First-principles data

When tetragonal tungsten vanadium oxide WVO4 in I41md is calculated with AM05+U, the theoretical electronic band gap is 0.0 eV.
When cubic Hf-Ni-Pd-Al compound Hf4NiPd7Al4 in P-43m is calculated with DFT-r2SCAN, the ρ_calc is 10.56 g/cm³, the mean distance to the closest neighbouring atom is 2.724 Å, the unit-cell parameter a is 6.347 Å and the mean Al-site bond distance (CN = 14) is 2.931 Å.